GdCu6O8I (space group Fm-3m), temperature: 300 / PBEsol / share of the heat-carrying phonons' scattering that is by four-phonon collisions at 300 K by the Boltzmann equation in PBEsol 6.0 % / free path beyond which half of the heat is carried at 300 K by the Boltzmann equation in PBEsol 66.6 nm
YbMg2Bi2 (space group P-3m1), temperature: 300 / PBEsol / share of the heat-carrying phonons' scattering that is by four-phonon collisions at 300 K by the Boltzmann equation in PBEsol 20.4 % / free path beyond which half of the heat is carried at 300 K by the Boltzmann equation in PBEsol 17.8 nm